Computed values

r2SCAN shifted to the HSE06 gap + spin-orbit coupling predicts that PbGe(PO4)2 in C2/m has an onset of direct absorption at 1 per μm of 5.83 eV, a computed onset above band gap of 0.31 eV, an onset of direct absorption at 10 per μm of 6.02 eV, a direct absorption at 589 nm of 0.00 per μm and an efficiency of an ideal solar cell 0.5 μm thick by direct absorption of 0.0 %. r2SCAN shifted to the HSE06 gap gives F3O2Rb2V in Pnma, no. 62 an onset of direct absorption at 1 per μm of 5.11 eV, a computed onset above band gap of 0.30 eV, an onset of direct absorption at 10 per μm of 5.15 eV, a direct absorption at 589 nm of 0.00 per μm and an efficiency of an ideal solar cell 0.5 μm thick by direct absorption of 0.0 %. r2SCAN+rVV10 shifted to the HSE06 gap gives Cs3NdPr2Se6 in C2/m, no. 12 (remark: 4f levels left out) an onset of direct absorption at 1 per μm of 3.07 eV, a computed onset above band gap of 0.50 eV, an onset of direct absorption at 10 per μm of 3.20 eV, a direct absorption at 589 nm of 0.00 per μm and an efficiency of an ideal solar cell 0.5 μm thick by direct absorption of 3.1 %. r2SCAN+rVV10 shifted to the HSE06 gap gives C12H14O2S in P21, no. 4 an onset of direct absorption at 1 per μm of 3.65 eV, a computed onset above band gap of 0.11 eV, an onset of direct absorption at 10 per μm of 4.73 eV, a direct absorption at 589 nm of 0.00 per μm and an efficiency of an ideal solar cell 0.5 μm thick by direct absorption of 0.7 %. r2SCAN+U shifted to the HSE06 gap predicts that FeNaO2 in Pna21, no. 33 has an onset of direct absorption at 1 per μm of 4.69 eV, a computed onset above band gap of 0.03 eV, an onset of direct absorption at 10 per μm of 4.79 eV, a direct absorption at 589 nm of 0.00 per μm and an efficiency of an ideal solar cell 0.5 μm thick by direct absorption of 0.0 %. r2SCAN+U+rVV10 shifted to the HSE06 gap predicts that Cl5Cs3Mn in I4/mcm, no. 140 has an onset of direct absorption at 1 per μm of 5.87 eV, a computed onset above band gap of 0.07 eV, an onset of direct absorption at 10 per μm of 6.80 eV, a direct absorption at 589 nm of 0.00 per μm and an efficiency of an ideal solar cell 0.5 μm thick by direct absorption of 0.0 %. r2SCAN+rVV10 shifted to the HSE06 gap predicts that C2H3K2O5P in P21/c has an onset of direct absorption at 1 per μm of 7.02 eV, a computed onset above band gap of 0.02 eV, an onset of direct absorption at 10 per μm of 7.48 eV, a direct absorption at 589 nm of 0.00 per μm and an efficiency of an ideal solar cell 0.5 μm thick by direct absorption of 0.0 %. r2SCAN+U+rVV10 shifted to the HSE06 gap predicts that H6I2MnN2 in C2/m, no. 12 has an onset of direct absorption at 1 per μm of 4.50 eV, a computed onset above band gap of 0.21 eV, an onset of direct absorption at 10 per μm of 4.59 eV, a direct absorption at 589 nm of 0.00 per μm and an efficiency of an ideal solar cell 0.5 μm thick by direct absorption of 0.0 %. r2SCAN shifted to the HSE06 gap gives ordered K0.5Li0.5BeF3 in C2/c, no. 15 an onset of direct absorption at 1 per μm of 10.17 eV, a computed onset above band gap of 0.09 eV, an onset of direct absorption at 10 per μm of 11.09 eV, a direct absorption at 589 nm of 0.00 per μm and an efficiency of an ideal solar cell 0.5 μm thick by direct absorption of 0.0 %. r2SCAN shifted to the HSE06 gap gives AgBeF5Sr in Cmcm, no. 63 an onset of direct absorption at 1 per μm of 6.10 eV, a computed onset above band gap of 1.81 eV, an onset of direct absorption at 10 per μm of 7.83 eV, a direct absorption at 589 nm of 0.00 per μm and an efficiency of an ideal solar cell 0.5 μm thick by direct absorption of 0.0 %. r2SCAN shifted to the HSE06 gap gives O8PbV2Zr in P-3m1, no. 164 an onset of direct absorption at 1 per μm of 4.79 eV, a computed onset above band gap of 0.30 eV, an onset of direct absorption at 10 per μm of 4.84 eV, a direct absorption at 589 nm of 0.00 per μm and an efficiency of an ideal solar cell 0.5 μm thick by direct absorption of 0.0 %. r2SCAN shifted to the HSE06 gap predicts that Li2Mg2NaO6Sb in C2/m, no. 12 has an onset of direct absorption at 1 per μm of 5.66 eV, a computed onset above band gap of 0.17 eV, an onset of direct absorption at 10 per μm of 6.00 eV, a direct absorption at 589 nm of 0.00 per μm and an efficiency of an ideal solar cell 0.5 μm thick by direct absorption of 0.0 %.